| Compound | Space group | Case | Theory | Remark | Result |
|---|---|---|---|---|---|
| In replacing P near the interface between pseudomorphic In0.5Ga0.5As and the InP(001) substrate | - | 8.1 Å into the InP from interface 1, at a site bonded to 4 In, Fermi level at the VBM of In0.5Ga0.5As, against tetragonal In and black P | HSE06 hybrid DFT | one site in one model; not converged with the cell's size; a hybrid's energy for a metal is a doubtful reference; not checked against measurements | formation energy (charge +2) 3.10 eV |
| anatase (titanium(IV) oxide) | - | cobalt atom occupying a titanium lattice site, charge 0, spin 1/2, about C2v symmetry, nucleus: O with 1 Co at 1.77 Å and 2 Ti at 2.00 Å, 1.77 Å from the atom with the most spin | HSE06 hybrid DFT | a lower, rearranged state exists | isotropic ¹⁷O hyperfine coupling a -13.1 MHz; axial ¹⁷O hyperfine coupling b (A∥ = a + 2b) -28.1 MHz; quadrupole coupling eQVzz/h of ¹⁷O -4.47 MHz; field-gradient asymmetry η 0.04; net spin on the atom (in its Voronoi cell) 0.128 electrons; net s spin on the atom (in its PAW sphere) 0.002 electrons |
| amorphous In-Zn oxide (In:Zn = 5:1) | - | Zn atom (neighbours O at 1.92, 1.92 and 1.93 Å; H at 1.70 Å; nearest metal In at 2.97 Å; 1.7 Å from the defect) at interstitial H (charge -1; as H on metal; nearest metals Zn at 1.7 Å, In at 1.9 Å, In at 2.3 Å, In at 3.1 Å and In at 3.4 Å) | r²SCAN ΔSCF | not checked against measurements; a learned potential made the glass; usually not the lowest form at this charge; without the cell's charged background, about 0.2 eV higher per unit of positive charge | core-level Zn 2p binding-energy shift (relative to its element's mean in the defect-free film) -0.25 eV |
| Ta4N5 | I4/m | Sb on N's site, the lowest of the inequivalent sites, rich limits set by the pure elements or spontaneous vacancies, ignoring other compounds | RPBE on r²SCAN geometries | not checked against measurements | solution energy (Ta-rich, Sb from bulk Sb) 5.48 eV; solution energy (N-rich, Sb from bulk Sb) 6.89 eV |
| amorphous indium gallium zinc oxide with an atomic ratio of In:Ga:Zn = 3:1:1 | - | O atom (bonded to 4 In; 3.15 Å from the defect) at an O vacancy holding one H (charge -1; as H on metal; the missing O was bonded to 3 In and 1 Zn; nearest metals In at 2.0 Å, Zn at 2.2 Å, In at 2.3 Å, In at 2.3 Å and Ga at 3.0 Å) | r2SCAN meta-GGA | such values missed their lab check; a learned potential made the glass; it may ionize in a larger cell; metals trap two of the electrons, and in HSE06 such forms are almost never as stable as charge +1; includes a lasting rearrangement of the glass | quadrupole coupling C_Q of ¹⁷O -1.53 MHz; field-gradient asymmetry η 0.41 |
| adsorbate-free Y2O3(111) (bixbyite) | - | ligand transfer O* + NbCl5 → O-NbCl4* + Cl*, which hands Cl to a top Y atom (originally bonded to 5 O), 1.94 nm² cell | transition-state theory on RPBE//r²SCAN+rVV10 | not checked against measurements; a higher saddle may lie on the way; the ligand ends on another atom | log10 of the rate constant of crossing the barrier in s⁻¹ (from the adsorbed state, 150 °C) -4.7; log10 of the rate constant of crossing the barrier in s⁻¹ (from the adsorbed state, 250 °C) -1.3; log10 of the rate constant of crossing the barrier in s⁻¹ (from the adsorbed state, 350 °C) 0.9 |
| hafnium(IV) silicate | I4_1/amd, no. 141 | tin atom occupying a hafnium lattice site, net spin 1 μB at charge -1 and 0 μB at charge -2 | HSE06 hybrid DFT | one charge is never the lowest (negative U) | transition level above valence band (-1/-2) 5.05 eV; transition level below conduction band (-1/-2) 2.19 eV |
| clean CoSi2(111) surface with Si–Co–Si trilayer termination | - | Cl atom (bonded to W, and to Si of the surface; one of 3 alike) of intact adsorbed WCl5, coverage 0.91 per nm² | PBEsol ΔSCF on r²SCAN+rVV10 geometries | its lab check passed, but had no case like this; may be in another magnetic state; at best metastable, as a reacted form is lower | core-level Cl 2p3/2 binding energy (from the Fermi level, calibrated to one measured line) 198.90 eV |
| reaction Al(CH3CH(CH2)CH3)2(Me-amd)* → Al(CH3CH(CH2)CH3)2* + Me-amd* on Al-terminated Ni2Al3(10-11) | - | Me-amd: N,N'-dimethylacetamidinate | harmonic transition-state theory on r²SCAN+rVV10//rev-vdW-DF2 | the same calculation in rev-vdW-DF2 missed its lab check on barriers | log10 of the forward rate constant in s⁻¹ (200 °C) 9.3; log10 of the forward rate constant in s⁻¹ (300 °C) 10.2; log10 of the forward rate constant in s⁻¹ (400 °C) 10.9; log10 of the backward rate constant in s⁻¹ (300 °C, per site at unit coverages) 4.1; log10 of the reaction probability per collision from the gas (300 °C) 0.0 |
| (101)-oriented alpha-cristobalite SiO2 with 4.9 Q3 Si-OH surface sites per nm² | - | band of the O-H stretch of weakly hydrogen-bonded OH bonded to Si (the lower in wavenumber of 2 such; one mode per cell) at the reacting site before the step O-SiMe3* + ZrCl4 → O-ZrCl3* + SiMe3Cl (earlier: SiMe3(NMe2) binds at O-H and loses NMe2 as HNMe2), 1.6 nm² cell | GGA-PBEsol | not checked against measurements; rough, from few k-points | infrared intensity (per cell, summed over both in-plane directions) 560 km/mol |
| HfO2 on InGaZn4O7 (both amorphous) | - | Hf atom (bonded to 6 O at 2.01 to 2.28 Å; 2.1 Å from the defect's centre; 3.8 Å into the amorphous HfO2 from the interface) at an O vacancy (charge 0; 3.1 Å into the amorphous HfO2 from the interface) in a stack | r²SCAN ΔSCF on HSE06 geometries | atoms' shifts narrowly missed their lab check; one small model of the interface; includes a wider rearrangement of the stack; the frozen core made Hf's shifts 21% too large in test molecules | core-level Hf 4f binding-energy shift (relative to the mean line inside the amorphous HfO2 without the defect) -0.22 eV |
| amorphous In-Ga-Zn oxide (In:Ga:Zn = 1:2:1) | - | In atom (neighbours O at 2.04, 2.05, 2.24, 2.28 and 2.56 Å; H at 1.97 Å; nearest metal Zn at 3.03 Å; 1.97 Å from the defect) at an O vacancy holding one H (charge 0; as H on metal; the missing O was bonded to 1 In, 2 Ga and 1 Zn; nearest metals Ga at 1.8 Å, In at 1.9 Å, Zn at 2.6 Å, Ga at 2.6 Å and In at 3.6 Å) | LAK on r²SCAN geometries | not checked against measurements; a learned potential made the glass; the isotropic part lacks core polarization; this form is never the stable one in HSE06 | isotropic ¹¹⁵In hyperfine coupling 75.1 MHz; principal ¹¹⁵In hyperfine value (smallest in size) 63.0 MHz; principal ¹¹⁵In hyperfine value (middle in size) 64.8 MHz; principal ¹¹⁵In hyperfine value (largest in size) 97.6 MHz |
| α-aluminum(III) oxide | - | nickel at an interstitial site, net spin 0 μB at charge 0 and 1 μB at charge -1 | HISS | one charge is never the lowest (negative U) | mass-weighted displacement ΔQ between the charge states (0/-1) 4.12 amu^½ Å; largest displacement of an atom between the charge states (0/-1) 0.55 Å |
| GaF3 (amorphous) | - | ligand transfer F* + Si(CH3)4 → CH3* + SiF(CH3)3, which hands CH3 to a top Ga atom (originally bonded to 5 F), 1.39 nm² cell | HSE06-D3(BJ)//r²SCAN+rVV10 | r2SCAN+rVV10 missed its lab check on barriers; one site of one small amorphous model; the product has a lower form | overall barrier (largest rise from any state to a later one, desorption included) 1.25 eV |
| atomic N adsorbed on InP(100)-(2×2), ending in P dimers with one H each | - | coverage 0.72 per nm² | r²SCAN+rVV10 | at best metastable, as a reacted form is lower in r2SCAN+rVV10 | shortest bond from adsorbate N to surface In 2.22 Å; shortest bond from adsorbate N to surface P 1.62 Å |
| cyclo[CCHCHCHCH] adsorbed on Al/Ir-terminated IrAl(110) precovered with 4.9 AlCl per nm² | - | 1.02 nm² cell | rev-vdW-DF2 | the layer rearranges into a higher form than its reference, and a lower one may exist | shortest bond from adsorbate C to surface Ir 2.14 Å; shortest bond from adsorbate C to surface Al 2.29 Å; longest C-C bond length within the adsorbate 1.50 Å; longest C-H bond length within the adsorbate 1.10 Å |
| In2O3 in the amorphous state | - | In atom (bonded to 6 O at 2.09 to 2.32 Å), defect-free, quenched sample 5 | HSE06 on r²SCAN geometries | such values missed their lab check, which had only other elements; a learned potential made the glass | quadrupole coupling C_Q of ¹¹⁵In 84 MHz |
| Si–Ge bond cleavage in Si(OH)2F-GeH3 (a cluster model of SiGe) by OH⁻ in aqueous solution | - | 3 further explicit waters, etchant at 1 mol/L, associative path | LC-ωPBE-D3(BJ)/SMD//B3LYP-D4 | this method missed its lab check | Gibbs energy of the product complex relative to the separated reactants (25 °C) -108.9 kJ/mol |
| loss of the acetylacetonate ligand from Rh(acac)(CO)2* to give Rh(CO)2* + acac* on Rh(211) bearing 4.5 preadsorbed Si per nm² | - | 1.78 nm² cell, acac: acetylacetonate | harmonic transition-state theory on RPBE//rev-vdW-DF2 | the saddle has no imaginary mode on a rigid slab; an earlier saddle may be higher; may be too fast, as any rise to the separated fragments isn't counted | log10 of the forward rate constant in s⁻¹ (200 °C) 8.2; log10 of the forward rate constant in s⁻¹ (300 °C) 8.9; log10 of the forward rate constant in s⁻¹ (400 °C) 9.5; log10 of the reaction probability per collision from the gas (300 °C) -4.3 |
| gas-phase ion-pair formation e⁻ + AlMe(dmae) → Al(dmae)⁺ + CH3⁻ + e⁻ | - | dmae: 2-dimethylaminoethoxo | CCSD(T)//ωB97X-D3(BJ) | not checked against measurements | thermochemical threshold energy at 0 K 8.55 eV |
| TiRu | Pm-3m, no. 221 | silicon atom occupying a titanium lattice site | optB86b-vdW on r²SCAN geometries | not checked against measurements | solution energy (against bulk Si and bulk Ti) -0.17 eV |
| splitting of surface-bound Ru(CH3CH(CH2)CH3)Cl3 into RuCl3 and CH3CH(CH2)CH3 adsorbates on the aluminum/ruthenium-terminated (110) face of RuAl | - | - | optB88-vdW//rev-vdW-DF2 | the same calculation in rev-vdW-DF2 missed its lab check | activation barrier from the adsorbed reactant 0.70 eV |
| cadmium(II) selenide | P6_3mc, no. 186 | Te solute atom at an Se lattice site near the I2 SF on (0001), charge 0, relative to its site in the bulk | HSE06 on r²SCAN geometries (VASP) | not checked against measurements | site energy (0.4 Å from the fault's middle towards the anion face, in cubic stacking) -0.011 eV; site energy (3.1 Å from the fault's middle towards the cation face, in cubic stacking) -0.007 eV |
| clean Al(111) | - | N atom (in C6H18N3Sn; bonded to 2 C and Sn) of reacted Sn(NMe2)4 (split into C6H18N3Sn (on Al) and C2H6N (on Al)), coverage 0.91 per nm² | r²SCAN ΔSCF on r²SCAN+rVV10 geometries | its lab check passed, but had no case like this; other products may be lower; the hole is probably overscreened in this small cell; a charge-transfer final state, so the main line may lie higher | core-level N 1s binding energy (from the Fermi level, calibrated to one measured line) 397.72 eV |